DFT results

CuAu-ordered Ga$_{0.5}$Al$_{0.5}$As, Cu atom occupying a Ga lattice site (CuGa), an ordered alloy / HSE (remark: may be too deep; this method missed its lab check on levels) / zero phonon line (electron capture at charge -1) 1.07 eV / relaxation energy (electron capture at charge -1) 0.13 eV / mean phonon energy (electron capture at charge -1) 32 meV / lower bound on the Huang Rhys factor (electron capture at charge -1) 4.2 / classical barrier to nonradiative capture (electron capture at charge -1) 1.63 eV / emission peak if radiative (electron capture at charge -1) 0.93 eV